Simulation summary

Formula & Space group & Functional & Cell volume per atom [A^3/atom] \\
\hline
trigonal ordered In$_{0.25}$Ga$_{0.75}$Te & #156 & PBE+D3(BJ) & 31 \\